DFT results

Calculations on H interstitial in amorphous Ga-Zn-O (Ga:Zn = 1:2) with r²SCAN (remark: a learned potential made the glass; not checked against measurements; leaves out levels buried in the valence band; some of its traps are shallow in r2SCAN, and may ionise in a larger cell) yield a standard deviation over sites of the filled Kohn-Sham defect level (charge -1, as a hydroxyl beside two trapped electrons) of 0.34 eV. With transition-state theory on rev-vdW-DF2//r2SCAN+rVV10, we obtain for the etch step (*Si)SiBr3 → *SiBr + SiBr2(g) (SiBr2 leaving; once the site has reacted with 2 HBr) on Si(100)-(2×1):Br with one Br on each dimer atom (surface area of 1.18 nm² per cell) (remark: r2SCAN+rVV10 missed its lab check on barriers; includes the strain of a crowded layer) a log10 of the rate constant of crossing the barrier in s⁻¹ (25 °C) of -3.2, a log10 of the rate constant of crossing the barrier in s⁻¹ (250 °C) of 4.0 and a log10 of the rate constant of crossing the barrier in s⁻¹ (600 °C) of 7.8. Calculations on dissociation of adsorbed AlBr2Cl into AlBrCl* and Br* on Al-terminated Al3Ta(110) with rev-vdW-DF2 (remark: this method puts whole depositions too far uphill) yield a reaction energy (each species adsorbed separately) of 0.38 eV. With ωB97M-V//ωB97X-D3(BJ), we obtain for the gas-phase dissociative ionization e⁻ + Ti(allyl)Cl3 → TiCl3⁺ + allyl + 2 e⁻ (remark: not checked against measurements) a thermochemical threshold energy at 0 K of 10.81 eV.